DFT results

Crystal & Symmetry & Theory & Volume [A^3/atom] \\
\hline
Hf₄Pt₄AlInSb₂ & I4̄ & OFR2 & 20.5 \\
HgZn₃Se₃Te & R3m & Stillinger-Weber (force field) & 25.4 \\
TiSnPt₂S₈ & C2/m & PET-OMAD-S+D3(BJ) (machine-learned potential) & 19.0 \\
AlTe₂ & P1̄ & rev-vdW-DF2 & 32.5 \\